Computed values

PBEsol gives a neutral Al vacancy in Mg3ZnAl3Ge2 (P31m) (27-atom cell) a density of states within about 0.4 eV of the Fermi level of 0.296 states/eV per atom.
r²SCAN predicts that Pb8Se5STe2 (F222, #22) (remark: doubtful) has a hole mass (harmonic mean over directions) of 0.127 m_e.
GAM gives a (0001)-oriented Rh3Ga2Al2 surface (R-3m, #166) (13.5 Å film) (remark: doubtful: it includes the strain energy of another functional's geometry) a surface energy of 0.92 J/m2.
LAK predicts that a (010)-oriented PbSnSTe surface (P2_1/m, #11) (8.6 Å film) has an electron affinity of 3.33 eV.